DFT results

Calculations on orthorhombic ZnHg2S3 (Cmc2_1) with r2SCAN+rVV10 yield a bulk elastic modulus of 68 GPa.
With r2SCAN, we obtain for NiAs-type PtSn (P63/mmc) a bulk elastic modulus of 146 GPa.